DFT results

Calculations on orthorhombic SrHfO3 (001)/cubic ZnAl2O4 (110) with r2SCAN+rVV10 yield a W_sep of 3.02 J/m^2, a minimum interfacial distance of 1.81 Å and an interface dipole potential step ΔV of -1.21 eV. Calculations on rhombohedral KLaO2 (10-14)/tetragonal CuInS2 (110) with r2SCAN+rVV10 yield a W_sep of 0.689 J/m^2, a minimum interfacial distance of 2.05 Å and an interface dipole potential step ΔV of -1.72 eV.